First-principles data

Crystal  Symmetry  Method  Remark  Result
triclinic Cs$_2$B$_4$O$_5$(OH)$_4$·H$_2$O  P-1, No. 2  DFT-HSE06  -  calculated least direct gap 6.95 eV; calculated band gap with spin-orbit coupling 6.91 eV
rhombohedral Na$_3$Ag$_3$CoCl$_8$  R-3m, No. 166  DFT-HSE06  -  calculated least direct gap 3.91 eV
AgPdRhO4  Imma  DFT-HSE06  -  calculated least direct gap 1.26 eV; calculated band gap with spin-orbit coupling 1.20 eV
orthorhombic ErBiGeO$_5$  Pbca, No. 61  DFT-HSE06  4f levels left out  calculated least direct gap 4.87 eV
Tl2Y2TiS6  C2/m  r2SCAN+rVV10  -  calculated least direct gap 1.04 eV; calculated band gap with spin-orbit coupling 0.89 eV
SmPS  Pnma  DFT-r2SCAN  4f levels left out  calculated least direct gap 0.75 eV
zinc-blende lanthanum nitride  -  DFT-HSE06  -  calculated least direct gap 3.20 eV; calculated band gap with spin-orbit coupling 2.09 eV
monoclinic Tl$_3$DyTm$_2$Se$_6$  C2/m, No. 12  r2SCAN+rVV10  4f levels left out  calculated least direct gap 1.84 eV; calculated band gap with spin-orbit coupling 1.25 eV; calculated least direct gap with spin-orbit coupling 1.61 eV
monoclinic Na$_2$UN$_3$  C2/m, No. 12  DFT-HSE06  -  calculated least direct gap 1.08 eV; calculated band gap with spin-orbit coupling 0.78 eV; calculated least direct gap with spin-orbit coupling 0.78 eV
hexagonal BaAgSb  P-6m2, No. 187  DFT-HSE06  -  calculated least direct gap 0.92 eV; calculated band gap with spin-orbit coupling 0.35 eV; calculated least direct gap with spin-orbit coupling 0.75 eV
monoclinic BaMg$_2$Si$_2$O$_7$  C2/c, No. 15  DFT-HSE06  -  calculated least direct gap 6.57 eV; calculated band gap with spin-orbit coupling 6.47 eV
orthorhombic KNa$_5$Se$_3$  Cmcm, No. 63  DFT-HSE06  -  calculated least direct gap 2.89 eV; calculated band gap with spin-orbit coupling 2.78 eV
cubic dysprosium ruthenate  Fd-3m, No. 227  DFT-HSE06  4f levels left out  calculated least direct gap 1.77 eV
rhombohedral RaPb(BO$_3$)$_2$  R-3, No. 148  DFT-HSE06  -  calculated least direct gap 3.85 eV; calculated band gap with spin-orbit coupling 3.45 eV; calculated least direct gap with spin-orbit coupling 3.86 eV
rhombohedral ordered LiMg$_{0.5}$Zn$_{0.5}$F$_3$  R3, No. 146  DFT-HSE06  -  calculated least direct gap 8.43 eV; calculated band gap with spin-orbit coupling 8.37 eV
C10H10O3  P-1  DFT-HSE06  -  calculated least direct gap 3.18 eV; calculated band gap with spin-orbit coupling 3.05 eV